{"compound": "a Σ13(510) grain boundary in Mo with C in hole 1 and C for its tight atom", "method": "HSE06 (on a learned potential's structure, coarse mesh)", "segregation energy per defect [eV]": -1.71, "grain-boundary energy γGB [J/m^2]": -0.0100}
{"compound": "Cu Σ3(112) GB with interstitial O at site 1", "method": "r²SCAN", "segregation energy per defect [eV]": -0.86, "grain-boundary energy γGB [J/m^2]": -0.2, "excess volume per unit area [Å]": 0.530, "specific resistance γR [fΩ m²]": 1.153}